When Ta2W9Mo (P-3m1) (-1.6% biaxial strain in the (11-20) plane) is calculated with r2SCAN meta-GGA, the density of states within about 0.4 eV of the Fermi level is 0.368 states/eV per atom, the energy relative to the unstrained cell is 13.92 meV/atom and the mean in-plane stress, positive in tension is -8.794 GPa.

When TaWS5 (C2/c) (at 4.5 gigapascals) is calculated with mBEEF, the density of states within about 0.4 eV of the Fermi level is 0.482 states/eV per atom.

We ran DFT (PBEsol) on Pt2GeSn (Fdd2) and found that its density of states within about 0.4 eV of the Fermi level is 0.402 states/eV per atom, its shear modulus (Hill average) is 42.54 GPa, its Young's modulus (Hill average) is 116.8 GPa, its highest zone-centre vibration of the computed cell is 218.7 cm⁻¹, its energy relative to the Pmmn order is 10.20 meV/atom and its Poisson's ratio (Hill average) is 0.372.

We ran DFT (PBEsol) on Ta11Cr (Cmmm) (+2.4% biaxial strain in (001), no Poisson relaxation) and found that its density of states within about 0.4 eV of the Fermi level is 1.309 states/eV per atom, its energy relative to the unstrained cell is 26.68 meV/atom and its mean in-plane stress, positive in tension is 9.847 GPa.

When LaFeSnN (P4/nmm) (ISPIN = 1) is calculated with r2SCAN meta-GGA, the density of states within about 0.4 eV of the Fermi level is 0.995 states/eV per atom and the energy relative to the ferromagnetic start is 1048 meV per Fe atom.

We ran TM on MgCu2GeTe4 (Pmm2) and found that its density of states within about 0.4 eV of the Fermi level is 0.232 states/eV per atom.

When CsNpAgS3 (Cmcm) ((001) in-plane biaxial strain of +1.2%) is calculated with vdW-DF2, the density of states within about 0.4 eV of the Fermi level is 0.581 states/eV per atom, the spin polarisation near the Fermi level is 100 % and the largest spin moment on one atom is 3.201 μB.

When Sn3Pb3C4Ge2 (Pmm2) (-3% uniaxial strain along [100], other dimensions held) is calculated with r2SCAN meta-GGA, the density of states within about 0.4 eV of the Fermi level is 0.141 states/eV per atom and the uniaxial stress, positive in tension is -4.857 GPa.

We ran DFT-LDA on VAu3 (Pm-3m) (spin arrangement: tetrahedral) and found that its density of states within about 0.4 eV of the Fermi level is 1.252 states/eV per atom, its largest spin moment on one atom is 2.449 μB and its energy relative to the parallel start is 131.1 meV per V atom.

When La3Ag2NiGa2Sn (Imm2) is calculated with r²SCAN+rVV10, the density of states within about 0.4 eV of the Fermi level is 0.610 states/eV per atom and the energy relative to the Amm2 order is 4.259 meV/atom.

When Fe2Co2Pd4As3P (Fmm2) (under +3.6% shear between [010] and [001]) is calculated with r²SCAN+rVV10, the density of states within about 0.4 eV of the Fermi level is 0.736 states/eV per atom, the energy relative to the unstrained cell is 1.532 meV/atom and the shear stress is 1.058 GPa.

When NbPtAg3Pd (C2/m) is calculated with HSEsol, the density of states within about 0.4 eV of the Fermi level is 0.525 states/eV per atom.

We ran HSE06 hybrid DFT on MnFePtPd (Imm2) (in the MnFePtNi lattice) and found that its density of states within about 0.4 eV of the Fermi level is 0.394 states/eV per atom and its largest spin moment on one atom is 4.322 μB.

When La12Zn3Al (P4/mmm) is calculated with r²SCAN+SOC, the density of states within about 0.4 eV of the Fermi level is 1.196 states/eV per atom.

We ran DFT-LDA on NbSn4S8Se2 (P3m1) (+1.5% shear strain between [11-20] and [0001]) and found that its density of states within about 0.4 eV of the Fermi level is 0.177 states/eV per atom.

We ran WC on Al5Zn (Pmma) and found that its density of states within about 0.4 eV of the Fermi level is 0.375 states/eV per atom.

We ran AM05 on CaGaAl (P6_3/mmc) and found that its density of states within about 0.4 eV of the Fermi level is 0.399 states/eV per atom.

When TiRu6Si5 (Cmmm) (under uniaxial strain of +1% in the [010] direction, other dimensions fixed) is calculated with HSE06 hybrid DFT, the density of states within about 0.4 eV of the Fermi level is 0.092 states/eV per atom, the energy relative to the unstrained cell is 1.696 meV/atom and the uniaxial stress, positive in tension is 4.270 GPa.

When Y3MnFeSb3O14 (R-3m) is calculated with r2SCAN meta-GGA, the density of states within about 0.4 eV of the Fermi level is 0.131 states/eV per atom, the spin polarisation near the Fermi level is -95.26 % and the largest spin moment on one atom is 4.520 μB.

When Pt5Ni3 (Cmmm) (spins ferromagnetic) is calculated with MS-B86bl, the density of states within about 0.4 eV of the Fermi level is 1.177 states/eV per atom, the spin polarisation near the Fermi level is -35.74 % and the largest spin moment on one atom is 0.913 μB.

We ran HSE06 hybrid DFT on Gd9ZnGa2 (Cmmm) and found that its density of states within about 0.4 eV of the Fermi level is 0.659 states/eV per atom, its spin polarisation near the Fermi level is 22.73 % and its largest spin moment on one atom is 8.060 μB.

We ran DFT (PBEsol) on scandium bismuthide (R-3m) (in the AmBi lattice) and found that its density of states within about 0.4 eV of the Fermi level is 0.283 states/eV per atom.

We ran MS-PBEl on Y5O7 (C2/m) (+4.5% uniaxial deformation along [010]) and found that its density of states within about 0.4 eV of the Fermi level is 0.165 states/eV per atom.

We ran r2SCAN meta-GGA on Cu2ZnSnS3Se (Cc) ((001) in-plane biaxial strain of +3%) and found that its density of states within about 0.4 eV of the Fermi level is 0.296 states/eV per atom, its energy relative to the unstrained cell is 11.70 meV/atom and its mean in-plane stress, positive in tension is 3.117 GPa.

When MnCo2Ni9 (P4/mmm) (at 4 GPa) is calculated with AM05 (remark: doubtful), the density of states within about 0.4 eV of the Fermi level is 1.274 states/eV per atom.

When Hf3Nb3N4O6 (Amm2) is calculated with vdW-DF-C09 (remark: doubtful: the average over energy may be far from the value at the Fermi level itself, and can even change the other way), the density of states within about 0.4 eV of the Fermi level is 0.284 states/eV per atom.

We ran DFT (PBEsol) on Mn2Ga2AlIn (Cm) and found that its density of states within about 0.4 eV of the Fermi level is 0.577 states/eV per atom, its spin polarisation near the Fermi level is -6.99 %, its largest spin moment on one atom is 1.682 μB and its energy relative to the Amm2 order is 1.871 meV/atom.

We ran rMGGAC on TaNbCo4 (P-3m1) and found that its density of states within about 0.4 eV of the Fermi level is 1.039 states/eV per atom, its spin polarisation near the Fermi level is -17.90 % and its largest spin moment on one atom is 1.882 μB.

When Ba2CoPtN (P4/mmm) (at 4 gigapascals) is calculated with HISS, the density of states within about 0.4 eV of the Fermi level is 0.060 states/eV per atom and the largest spin moment on one atom is 1.735 μB.

We ran r2SCAN meta-GGA on Mg3CuO4 (R-3m) and found that its density of states within about 0.4 eV of the Fermi level is 0.323 states/eV per atom, its spin polarisation near the Fermi level is -99.97 % and its largest spin moment on one atom is 0.644 μB.

When C6H12AgN2O8 (P-1) is calculated with mTASK (remark: doubtful: the average over energy may be far from the value at the Fermi level itself, and can even change the other way), the density of states within about 0.4 eV of the Fermi level is 0.097 states/eV per atom.

When Sr2HfSbO6 (P2_1/c) is calculated with DFT (PBEsol), the density of states within about 0.4 eV of the Fermi level is 0.199 states/eV per atom.